First-principles data

polar Pca2₁ Hf0.5Zr0.5O2 containing La on 6.25% of cation sites together with compensating O-site vacancies on 1.56% of O sites, σ = 0, single SQS configuration, Hf15Zr15La2O63 by HSE06 (remark: not checked against measurements) -> lattice parameter a 5.289 Å, b-axis length 5.073 Å, unit-cell parameter c 5.117 Å
fragmentation of surface-bound Co(CO)3(NO) into surface-bound Co(CO)2(NO) and CO on silicon-terminated CoSi2(111) with 16.1 predeposited silicon atoms per square nanometer, surface cell area 1.12 nm² by r2SCAN+rVV10//rev-vdW-DF2 (remark: this method puts whole depositions too far uphill) -> Δ_rE for separately adsorbed species 0.61 eV